Simulation summary

bare (0001)-oriented cobalt surface, ordered monolayer of the thiol C11H24OS (R-SH → RS* + ½ H2, R = 11-hydroxyundecyl), coverage 4.76 molecules nm⁻², 1 per surface cell by BEEF-vdW on rev-vdW-DF2 geometries (remark: not checked against measurements) => reaction energy per molecule relative to the uncoated surface and gas-phase molecules (negative = favorable) -1.89 eV, surface work function prior to functionalisation 5.14 eV
wurtzite-structure AlN with 6.25% cation-site occupancy by silicon and 2.08% charge-compensating metal-site vacancies, single-domain (0001) epitaxial film, +3% biaxial strain, alloy modeled by one Al<sub>44</sub>Si<sub>3</sub>N<sub>48</sub> SQS by r2SCAN+rVV10 (remark: not checked against measurements) => piezoelectric constant e<sub>33</sub> 2.14 C/m², piezoelectric constant e<sub>31</sub> -0.43 C/m², piezoelectric constant e<sub>15</sub> -0.12 C/m², effective e<sub>31</sub> of a clamped film -1.19 C/m²
reaction MoH2Cp2* → MoH2(Cp)* + (Cp)* on Mo(110) precovered with 4.6 NH per nm², 1.75 nm² of surface per periodic cell by RPBE//rev-vdW-DF2 (remark: the clean surface was searched harder than the layer; the clean surface's value is doubtful) => transition-state energy relative to that on the clean surface, both referenced to the gas phase 0.79 eV
SiGe (F-43m) with Bi replacing 3.7% of the Si atoms (8.7×10²⁰ cm⁻³), ordered alloy phase, periodic dopants in the neutral charge state, undoped r2SCAN lattice vectors, spin-orbit effects omitted by TASK on r2SCAN geometries (remark: not checked against measurements) => position of the L conduction-band minimum relative to E<sub>c</sub> before doping 0.541 eV, doping-induced shift of the L valley relative to the conduction band edge -0.018 eV